Simulation summary

DFT (LDA) run on monoclinic (P21/c) Hf0.5Zr0.5O2 with Sc on 9.38% of the cation sites and V on 9.38% of the cation sites, stress-free, one quasi-random Hf13Zr13Sc3V3O64 cell (remark: not checked against measurements) finished: shortest edge of the pseudocubic cell = 5.031 Å, middle edge of the pseudocubic cell = 5.105 Å, longest edge of the pseudocubic cell = 5.230 Å
DFT-PBEsol run on tetragonal (P42/nmc) ZrO2 with Pr on 18.8% of the cation sites and compensating vacancies on 4.69% of the O sites, stress-free, one quasi-random Zr26Pr6O61 cell (remark: not checked against measurements; the tetragonal cell is distorted, and is tetragonal only on average; nearer to cubic than to tetragonal) finished: shortest edge of the pseudocubic cell = 5.170 Å, middle edge of the pseudocubic cell = 5.178 Å, longest edge of the pseudocubic cell = 5.190 Å
DFT-r2SCAN run on P42/nmc-phase HfO2 with 3.12% Ca cation substitution, charge-compensated by vacancies on 1.56% of O sites, plus uncompensated vacancies on another 3.12% of O sites, stress-free, Hf31CaO61 SQS supercell, one configuration (remark: not checked against measurements; the tetragonal cell is distorted, and is tetragonal only on average) finished: shortest edge of the pseudocubic cell = 5.068 Å, middle edge of the pseudocubic cell = 5.077 Å, longest edge of the pseudocubic cell = 5.182 Å
r²SCAN+rVV10 run on monoclinic (P21/c) Hf0.25Zr0.75O2 with Ti on 6.25% of the cation sites, stress-free, one quasi-random Zr23Hf7Ti2O64 cell (remark: not checked against measurements) finished: shortest edge of the pseudocubic cell = 5.101 Å, middle edge of the pseudocubic cell = 5.200 Å, longest edge of the pseudocubic cell = 5.274 Å
DFT-r2SCAN run on indium-doped o-HfO2 (Pbcn), dopant content 6.25% of cation sites, compensating oxygen-vacancy content 1.56% of oxygen sites, lattice-matched to the polar phase's (001) plane under 0% biaxial strain, own minimum-energy orientation, cation disorder from a single Hf30In2O63 SQS (remark: not checked against measurements) finished: shortest edge of the pseudocubic cell = 5.040 Å, middle edge of the pseudocubic cell = 5.248 Å, longest edge of the pseudocubic cell = 5.626 Å
r²SCAN+rVV10 run on vacancy-compensated P42/nmc HfO2 with 12.5 cation% La and 3.12% of the O sites empty (dopants filling adjacent cation layers in sequence, layer normal along c of the polar phase), Hf28La4O62 cell at its equilibrium lattice parameters (remark: not checked against measurements; the tetragonal cell is distorted, and is tetragonal only on average) finished: shortest edge of the pseudocubic cell = 5.117 Å, middle edge of the pseudocubic cell = 5.174 Å, longest edge of the pseudocubic cell = 5.175 Å
DFT-HSE06 run on monoclinic (P21/c) HfO2 where Y occupies 6.25% of the cation sites and H occupies 3.12% of the anion sites, stress-free, Hf30Y2O62H2 SQS supercell, one configuration (remark: not checked against measurements) finished: shortest edge of the pseudocubic cell = 5.146 Å, middle edge of the pseudocubic cell = 5.177 Å, longest edge of the pseudocubic cell = 5.318 Å
DFT-r2SCAN run on La- and Nb-codoped o-ZrO2 (Pca2₁), La at 6.25% and Nb at 6.25% of the cation sublattice, lattice-matched to the polar phase's (001) plane under 0% biaxial strain, own minimum-energy orientation, cation disorder from a single Zr28La2Nb2O64 SQS (remark: not checked against measurements) finished: shortest edge of the pseudocubic cell = 5.108 Å, middle edge of the pseudocubic cell = 5.132 Å, longest edge of the pseudocubic cell = 5.312 Å
DFT-HSE06 run on (Al, Mo) co-doped monoclinic HfO2 (P21/c) with 12.5% Al and 6.25% Mo on the cation sites, stress-free, Hf26Al4Mo2O64 SQS supercell, one configuration (remark: not checked against measurements) finished: shortest edge of the pseudocubic cell = 5.074 Å, middle edge of the pseudocubic cell = 5.087 Å, longest edge of the pseudocubic cell = 5.314 Å
DFT-PBEsol run on (Y, V) co-doped monoclinic HfO2 (P21/c) with 9.38% Y and 9.38% V on the cation sites, stress-free, Hf26Y3V3O64 SQS supercell, one configuration (remark: not checked against measurements) finished: shortest edge of the pseudocubic cell = 5.095 Å, middle edge of the pseudocubic cell = 5.150 Å, longest edge of the pseudocubic cell = 5.321 Å
DFT-r2SCAN run on Ba-substituted polar orthorhombic ZrO2 with Ba on 6.25% of cation sites and 3.12% of the O sites vacant to compensate it, lattice-matched to the polar phase's (001) plane under 0% biaxial strain, own minimum-energy orientation, cation disorder from a single Zr30Ba2O62 SQS (remark: not checked against measurements) finished: shortest edge of the pseudocubic cell = 5.072 Å, middle edge of the pseudocubic cell = 5.160 Å, longest edge of the pseudocubic cell = 5.331 Å
r²SCAN+rVV10 run on ferroelectric orthorhombic (Pca2_1) HfO2 with 3.12% uncompensated oxygen vacancies (per O site), coherent with the polar phase's (111) plane at +2% biaxial strain, in its own energetically preferred orientation, Hf32O62 simulation cell (remark: not checked against measurements) finished: shortest edge of the pseudocubic cell = 5.058 Å, middle edge of the pseudocubic cell = 5.059 Å, longest edge of the pseudocubic cell = 5.278 Å
DFT (LDA) run on antipolar orthorhombic (Pbca) Hf0.5Zr0.5O2 with Li on 6.25% of the cation sites and compensating vacancies on 4.69% of the O sites, stress-free, one quasi-random Hf15Zr15Li2O61 cell (remark: not checked against measurements) finished: shortest edge of the pseudocubic cell = 4.955 Å, middle edge of the pseudocubic cell = 5.053 Å, longest edge of the pseudocubic cell = 5.172 Å
DFT (LDA) run on antipolar o-ZrO2 (Pbca) with 6.25% of cation sites occupied by Sc and 3.12% by Mo, stress-free, Zr29Sc2MoO64 SQS supercell, one configuration (remark: not checked against measurements) finished: shortest edge of the pseudocubic cell = 4.974 Å, middle edge of the pseudocubic cell = 5.022 Å, longest edge of the pseudocubic cell = 5.199 Å
DFT-PBEsol run on Y-doped antipolar orthorhombic Pbca HfO2 with 12.5% Y on the cation sites and 3.12% charge-compensating O vacancies on the O sites, lattice-matched to the polar phase's (111) plane under +2% biaxial strain, own minimum-energy orientation, cation disorder from a single Hf28Y4O62 SQS (remark: not checked against measurements) finished: shortest edge of the pseudocubic cell = 5.089 Å, middle edge of the pseudocubic cell = 5.145 Å, longest edge of the pseudocubic cell = 5.253 Å
r²SCAN+rVV10 run on polar orthorhombic (Pca21) Hf0.5Zr0.5O2 with N on 3.12% of the anion sites and compensating vacancies on 1.56% of the O sites, clamped to the polar phase's (111) plane at +2% biaxial strain, in its own lowest orientation, one quasi-random Hf16Zr16O61N2 cell (remark: not checked against measurements) finished: shortest edge of the pseudocubic cell = 5.085 Å, middle edge of the pseudocubic cell = 5.110 Å, longest edge of the pseudocubic cell = 5.302 Å
DFT-PBEsol run on non-polar orthorhombic (Pbcn) HfO2 with N on 1.56% of the anion sites and H on 1.56% of the anion sites, Hf32O62NH cell at its equilibrium lattice parameters (remark: not checked against measurements) finished: shortest edge of the pseudocubic cell = 4.912 Å, middle edge of the pseudocubic cell = 5.200 Å, longest edge of the pseudocubic cell = 5.707 Å
DFT (LDA) run on polar orthorhombic (Pca21) ZrO2 with Zn on 3.12% of the cation sites and compensating vacancies on 1.56% of the O sites, clamped to the polar phase's (111) plane at 0% biaxial strain, in its own lowest orientation, one quasi-random Zr31ZnO63 cell (remark: not checked against measurements) finished: shortest edge of the pseudocubic cell = 5.017 Å, middle edge of the pseudocubic cell = 5.040 Å, longest edge of the pseudocubic cell = 5.212 Å
r²SCAN+rVV10 run on non-polar orthorhombic (Pbcn) HfO2 with Al on 6.25% of the cation sites and V on 6.25% of the cation sites, stress-free, one quasi-random Hf28Al2V2O64 cell (remark: not checked against measurements) finished: shortest edge of the pseudocubic cell = 4.855 Å, middle edge of the pseudocubic cell = 5.136 Å, longest edge of the pseudocubic cell = 5.647 Å
r²SCAN+rVV10 run on Y/V co-doped tetragonal Hf0.5Zr0.5O2 (P42/nmc) with 9.38% Y and 9.38% V on the cation sites, stress-free, Hf13Zr13Y3V3O64 SQS supercell, one configuration (remark: not checked against measurements) finished: shortest edge of the pseudocubic cell = 5.077 Å, middle edge of the pseudocubic cell = 5.103 Å, longest edge of the pseudocubic cell = 5.194 Å
DFT-HSE06 run on Ga-doped m-Hf0.25Zr0.75O2 (P21/c), 12.5 cat% Ga, with 3.12% compensating O vacancies, stress-free, Zr21Hf7Ga4O62 SQS supercell, one configuration (remark: not checked against measurements) finished: shortest edge of the pseudocubic cell = 5.122 Å, middle edge of the pseudocubic cell = 5.151 Å, longest edge of the pseudocubic cell = 5.307 Å
DFT (LDA) run on Ti:ZrO2 in the antipolar Pbca phase, 12.5 cation% Ti, lattice-matched to the polar phase's (111) plane under -2% biaxial strain, own minimum-energy orientation, cation disorder from a single Zr28Ti4O64 SQS (remark: not checked against measurements) finished: shortest edge of the pseudocubic cell = 4.913 Å, middle edge of the pseudocubic cell = 4.961 Å, longest edge of the pseudocubic cell = 5.140 Å
DFT (LDA) run on Er-substituted polar orthorhombic ZrO2 with Er on 6.25% of cation sites and 1.56% of the O sites vacant to compensate it, lattice-matched to the polar phase's (111) plane under 0% biaxial strain, own minimum-energy orientation, cation disorder from a single Zr30Er2O63 SQS (remark: not checked against measurements) finished: shortest edge of the pseudocubic cell = 5.031 Å, middle edge of the pseudocubic cell = 5.064 Å, longest edge of the pseudocubic cell = 5.215 Å
DFT-r2SCAN run on monoclinic (P21/c) Hf0.5Zr0.5O2 where Ta occupies 12.5% of the cation sites and N occupies 6.25% of the anion sites, stress-free, Hf14Zr14Ta4O60N4 SQS supercell, one configuration (remark: not checked against measurements) finished: shortest edge of the pseudocubic cell = 5.117 Å, middle edge of the pseudocubic cell = 5.175 Å, longest edge of the pseudocubic cell = 5.309 Å